First-principles data

- Al2C2Ti3V [P3m1], +2% biaxial strain in the (0001) plane: r2SCAN E(ε) − E(0) 10.26 meV/atom, average in-plane stress (tensile positive) 6.125 GPa